Calculated properties

crystal & space group & case & theory & result \\
\hline
tetragonal Al3NiPt2 & P4/mmm & - & DFT-PBEsol & DOS within ~0.4 eV of EF 0.370 states/eV per atom; VRH shear modulus G 42.64 GPa; E_Hill 119.0 GPa; c11 201.3 GPa; c12 179.0 GPa; c13 187.7 GPa \\
D019 Co3Mo & - & aluminum-on-molybdenum substitution, 1 in 6 & HISS & DOS within ~0.4 eV of EF 0.296 states/eV per atom; spin polarisation near the Fermi level 7.25 %; total spin moment per cell 39.09 μB; largest local spin magnetic moment μ_spin 2.315 μB \\